First-principles data

## tetragonal TaAu (No. 129)
DFT (PBEsol) results
mean atomic volume: 17.2 Å^3/atom

## HfTa2 (P6/mmm)
DFT (PBEsol) results
mean atomic volume: 19.2 Å^3/atom

## rhombohedral tetraarsenic triselenide (No. 166), external pressure of 6 GPa
DFT (LDA) results
mean atomic volume: 19.6 Å^3/atom

## rhombohedral Sc2ZnSnO6 (No. 146), uniaxial strain ∥ [0001]: -1%
DFT (r2SCAN) results
mean atomic volume: 11.5 Å^3/atom